Simulation summary

We ran r²SCAN on tin diffusing by the vacancy mechanism in WC (space group #187) (replacing tungsten, with a tungsten-site vacancy as its partner) (remark: not checked against measurements) and found that its binding energy of the solute–vacancy pair (positive values mean binding) is 0.77 eV.
We ran r2SCAN+rVV10//rev-vdW-DF2 on the reaction Ru(dmbd)(CO)3* → Ru(dmbd)(CO)2* + CO* on Ru(10-15) precovered with 11.8 H per nm² (1.69 nm² cell, dmbd: 2,3-dimethylbutadiene) (remark: the same calculation in rev-vdW-DF2 missed its lab check on clean surfaces' barriers) and found that its transition-state energy referenced to the vapour-phase reactant is -3.25 eV.
When the reaction Ru(Me-amd)2(CO)2* → Ru(Me-amd)2(CO)* + CO* on Al-terminated RuAl(100) precovered with 1.9 Me-amd per nm² (1.61 nm² cell, Me-amd: N,N'-dimethylacetamidinate) is calculated with harmonic transition-state theory on rev-vdW-DF2 (remark: this method missed its lab check on clean surfaces' barriers; DFT didn't follow the whole path; may be too fast, as any rise to the separated fragments isn't counted), the log10 of the rate constant of the forward reaction in s⁻¹ at 200 °C is 4.8, the log10 of the rate constant of the forward reaction in s⁻¹ at 300 °C is 6.3 and the log10 of the rate constant of the forward reaction in s⁻¹ at 400 °C is 7.4.
We ran RPBE on fluorine interstitial migration in Co (space group #194) (FM state, at the energy maximum along the 3D migration path, F 7-fold coordinated to Co) and found that its lower vibrational energy ħω of F perpendicular to the migration path (host atoms fixed) is 54 meV and its ħω of F (stiffer of two modes perpendicular to the path, fixed host) is 55 meV.